bare W(110) slab, surface W atom (bonded to 10 W, and to N of the adsorbate; level with the adsorbate-free surface's top heavy atom) beside reacted trisilylamine (split into H8NSi3 (on W) and H (on W)), coverage = 0.88/nm2 by r2SCAN+rVV10 (remark: other products may be lower) → min. W-W bond distance 2.68 Å, max. W-W bond distance 3.14 Å, W–N bond length to the adsorbate 2.27 Å